TASK run on an O vacancy near the interface of amorphous Al2O3 on β-Ga2O3(-201), 1.1 Å into the amorphous Al2O3 from interface 1 (remark: one site in one model; a lower structure may be missing; the same calculation in HSE06 missed its lab check) finished: (+2/0) charge transition level above the VBM of β-Ga2O3 = 3.05 eV